At the PW91 level, GeHf<sub>3</sub>O<sub>8</sub> [Amm2] (remark: doubtful: it includes the strain energy of another functional's geometry) shows a formation energy of -3.02 eV per atom.

According to PBE+U, Li2V3O7 [Fmmm] has a formation energy of -2.43 eV per atom.

According to PBE+U, Al<sub>2</sub>Co<sub>2</sub>O<sub>9</sub>Y<sub>2</sub> [Pbam] has a formation energy of -2.79 eV per atom.

According to GGA-PBEsol, Sc3AlN4 [P4/mmm] has a formation energy of -1.80 eV per atom.

At the GGA-PBE level, Ca2PbSnO6 [P4/mmm] (remark: doubtful: it includes the strain energy of another functional's geometry) shows a formation energy of -1.63 eV per atom.

At the LDA level, MoReS4 [P-6m2] shows a formation energy of -0.78 eV per atom.

According to r²SCAN, Ba<sub>2</sub>HfO<sub>6</sub>Zr [Fm-3m] has a formation energy of -3.70 eV per atom.

According to GGA-PBEsol, Co<sub>2</sub>IrRh [P3m1] has a formation energy of 0.06 eV per atom.

At the RPBE level, Mn5CuSe6 [R-3] (remark: not the ground state; doubtful: it includes the strain energy of another functional's geometry) shows a formation energy of -0.33 eV per atom.

At the GGA-PBE level, GeN<sub>4</sub>Sn<sub>2</sub> [Pm] shows a formation energy of 0.29 eV per atom.

At the MACE-MPA-0 (machine-learned potential) level, AlO<sub>3</sub>Sc [R3m] shows a formation energy of -3.40 eV per atom.

According to WC, LuMg<sub>2</sub> [P6<sub>3</sub>/mmc] has a formation energy of 0.04 eV per atom.

At the optB88-vdW level, 1T'-TaTe<sub>2</sub> [C2/m] shows a formation energy of -0.32 eV per atom.

According to GGA-PBE, BiGaMn<sub>6</sub> [P-6m2] has a formation energy of 0.24 eV per atom.

At the revPBE level, IrO<sub>4</sub>Ta [Cmmm] shows a formation energy of -1.69 eV per atom.

At the WC level, half-Heusler ScAuSn [F-43m] shows a formation energy of -0.85 eV per atom.

At the r²SCAN level, Cs2TiWCl6 [P-3m1] (remark: doubtful: it includes the strain energy of another functional's geometry) shows a formation energy of -1.53 eV per atom.

According to r²SCAN, InGa3Al2Sb6 [P3m1] has a formation energy of -0.22 eV per atom.

At the LDA level, MoSi<sub>4</sub>Ta<sub>2</sub>Ti [Pmm2] (remark: doubtful: it includes the strain energy of another functional's geometry) shows a formation energy of -0.37 eV per atom.

According to GGA-PBEsol, AuGa3 [Fm-3m] has a formation energy of -0.04 eV per atom.

According to PET-OMAD-S (machine-learned potential), Al<sub>6</sub>Se<sub>7</sub> [P2<sub>1</sub>/m] has a formation energy of -0.65 eV per atom.

According to SevenNet-l3i5+D3(BJ) (machine-learned potential), Ta2O5 [Cm] has a formation energy of -2.78 eV per atom. When Ta2O5 (phase not stated) is measured, the formation enthalpy is -2027 kJ/mol, or -3.0014 eV/atom.

At the GGA-PBEsol level, O<sub>2</sub>Ti [P6<sub>2</sub>22] shows a formation energy of -3.01 eV per atom. Experimentally, O2Ti (phase not stated) has a formation enthalpy of -912 kJ/mol (rhombic form).

At the GGA-PBEsol level, HfO<sub>8</sub>Si<sub>3</sub> [P2/m] shows a formation energy of -2.90 eV per atom.